Calculated properties

We ran DFT (r2SCAN) on SnWSe4 (P2/m) (remark: doubtful: it includes the strain energy of another functional's geometry) and found that its formation energy from the elements is -0.32 eV per atom.

When Tl3PBr6 (Fm-3m) is calculated with vdW-DF-cx, the formation energy from the elements is -0.94 eV per atom.

We ran DFT (PBE) on BaAg2S2 (P-3m1) and found that its formation energy from the elements is -0.88 eV per atom.

When CdSnSe2 (R-3m) is calculated with DFT (PBE), the formation energy from the elements is -0.46 eV per atom.

When Ta2Nb4C3 (Cm) is calculated with DFT (LDA) (remark: doubtful: it includes the strain energy of another functional's geometry), the formation energy from the elements is -0.56 eV per atom.

When ordered InP0.75As0.25 (P-4m2) is calculated with DFT (PBEsol), the formation energy from the elements is -0.21 eV per atom.

We ran SevenNet-0 (machine-learned potential) on LaCa (P4/mmm) and found that its formation energy from the elements is 0.08 eV per atom.

We ran DFT (LDA) on NiAgIn2 (P2/m) and found that its formation energy from the elements is -0.06 eV per atom.

When cubic Rb2KFeF6 is calculated with PBE+U, the formation energy from the elements is -2.96 eV per atom.

When Pb2HfTiO6 (P4mm) is calculated with DFT (PBEsol), the formation energy from the elements is -2.54 eV per atom.

When CuCrMnO4 (Imma) is calculated with PBE+U, the formation energy from the elements is -1.78 eV per atom.

When ZrTi3Si2Ge2 (Pm) is calculated with revPBE (remark: doubtful: it includes the strain energy of another functional's geometry), the formation energy from the elements is -0.65 eV per atom.

When ordered MoS1.5Se0.5 (P2_1/m) is calculated with rev-vdW-DF2, the formation energy from the elements is -0.94 eV per atom.

When Ba2ZrTiO6 (P4mm) is calculated with DFT (r2SCAN), the formation energy from the elements is -3.51 eV per atom.

When ordered Hf0.25Ti0.75Si (P2_1/m) (P21/m ordered phase, 40% dissimilar pairs) is calculated with LAK (remark: doubtful: it includes the strain energy of another functional's geometry), the formation energy from the elements is -0.72 eV per atom.

We ran SevenNet-l3i5+D3(BJ) (machine-learned potential) on LuYTa2O8 (C2) and found that its formation energy from the elements is -3.32 eV per atom.

When Co2Cu (I4/mmm) is calculated with DFT (PBE), the formation energy from the elements is 0.11 eV per atom.

We ran DFT (PBE) on Ba2MnIr4Ge4 (Cmcm) and found that its formation energy from the elements is -0.49 eV per atom.

We ran MACE-MPA-0 (machine-learned potential) on Hf3GeO8 (P2/m) and found that its formation energy from the elements is -3.18 eV per atom.

When ordered Hf0.5Ti0.5I4 (C2) is calculated with MACE-MPA-0+D3(BJ) (machine-learned potential), the formation energy from the elements is -1.19 eV per atom.

When LaYPt4Ga4 (P4mm) is calculated with PET-MAD-S 1.6 (machine-learned potential), the formation energy from the elements is -1.05 eV per atom.

When In3P2As (P3m1) (P3m1 ordered phase, 17% dissimilar pairs) is calculated with DFT (LDA), the formation energy from the elements is -0.20 eV per atom.

We ran r2SCAN+rVV10 on ScGaSe2Te (R3m) (remark: doubtful: it includes the strain energy of another functional's geometry) and found that its formation energy from the elements is -1.07 eV per atom.

When delta-Al3Pd2 (P-3m1) is calculated with DFT (r2SCAN) (remark: doubtful: it includes the strain energy of another functional's geometry), the formation energy from the elements is -0.80 eV per atom.